{"compound": "otherwise clean Ge(001) surface in its 2×1 reconstruction under −1.5% in-plane strain", "system": "reaction PH2* → PH* + H* (decomposition of an adsorbed fragment; the group's H moves to a surface Ge atom that is two bonds from its site, and its P atom bonds to a surface Ge atom that is two bonds from its site) at the two atoms of one dimer (Ge-PH2 and Ge-H), lateral cell area of 2.48 nm²", "method": "r²SCAN+rVV10", "remark": "a state with two lone dangling bonds may have a lower, spin-polarized form", "length of the new H-Ge bond in the product [Å]": 1.54, "length of the new P-Ge bond in the product [Å]": 2.45}
{"compound": "chlorine-covered silicon (001) 2×1 surface", "system": "reaction H2(g) + Cl* → H* + HCl(g) (exchange with a surface group; the two bonds swap partners) at a surface Ge atom next to Ge, lateral cell area of 2.36 nm²", "method": "r²SCAN+rVV10", "length of the new H-Ge bond in the product [Å]": 1.53}